Computed values

With HSE06@PBE, we obtain for a (100)-oriented film of zirconia (ZrO$_{2}$) (about 8 Å thick, with S for the outermost O) a calculated band gap of 2.5 eV.

With LDA, we obtain for a 2D form of H2 Mg4 O5 in P-3m1, trigonal (1 layer) (remark: doubtful: it includes the strain energy of another functional's geometry) a formation energy per atom of -2.6 eV/atom.